Calculated properties

crystal; space group; system; method; result
ordered Cs0.5Rb0.5Te; Pmc2_1; +2% (001) biaxial strain, out-of-plane dimension fixed; LMBJ; computed E_gap 1.7 eV
Mg2CdHgZn2Te6; P2; -; AM05; formation energy per atom -0.4 eV per atom
LaO2; C2/m; -; DFT-HSE06; lowest ω_opt(Γ) (< 0 if imaginary) 102.4 cm⁻¹
CsKS; P42/mmc; on the lattice of CsRbS; DFT-HSE06; computed lowest direct bandgap 2.739 eV